First-principles data

Task: estimate the HSE06 (partly with r²SCAN force constants) + T-matrix and Boltzmann transport result for the iron interstitial in cubic BAs (F-43m, #216) (1 × 10^20 defects per cm^3, each with charge +1 and 3 unpaired electrons, no phonon scattering by free carriers) (remark: the same calculation in r2SCAN missed its lab check on dopants that give free carriers; leaves out scattering by the defect's spin or reorientation; rough, as its electronic state depends on the k-points).
Answer: reduction of the lattice thermal conductivity at 300 K 91 % and added thermal resistivity at 300 K 6.6 m K/kW

Task: estimate the PBEsol (partly with r²SCAN force constants) + T-matrix and Boltzmann transport result for selenium-site antimony in zinc-blende ZnSe (F-43m, #216) (q = -1, n_def = 1 × 10²⁰ cm⁻³, no scattering by free carriers) (remark: the same calculation in r2SCAN missed its lab check on dopants that give free carriers; the defect's scattering is probably a little low; the change in the bonds probably reaches beyond the atoms calculated).
Answer: reduction of the lattice thermal conductivity at 300 K 14 % and added thermal resistivity at 300 K 8.8 m K/kW

Q: What does PBEsol (partly with r²SCAN force constants) + T-matrix and Boltzmann transport give for indium-site cobalt in rhombohedral ZnInGaO4 (R3m, #160) (ordered cell, defect charge +1, 1 unpaired e⁻, free-carrier scattering omitted, n_d = 1e20 cm⁻³, isotropic average) (remark: the same calculation in r2SCAN missed its lab check on dopants that give free carriers; the defect's scattering is probably a little low; leaves out scattering by the defect's spin or reorientation; the change in the bonds probably reaches beyond the atoms calculated; the real, disordered material conducts heat much less well; probably a little high, from the phonon mesh; sensitive to a small gap between the defect's levels)?
A: The reduction of the lattice thermal conductivity at 300 K is 12 % and the added thermal resistivity at 300 K is 6.3 m K/kW.

Task: estimate the HSE06 (partly with r²SCAN force constants) + T-matrix and Boltzmann transport result for the chromium interstitial in 4H-SiC (4H, q = +1, 1 unpaired spin(s), phonon–carrier scattering neglected, 1×10^20 cm⁻³ defects, averaged over directions) (remark: the same calculation in r2SCAN missed its lab check on dopants that give free carriers; the defect's scattering is probably a little low; leaves out scattering by the defect's spin or reorientation).
Answer: reduction of the lattice thermal conductivity at 300 K 49 % and added thermal resistivity at 300 K 2.0 m K/kW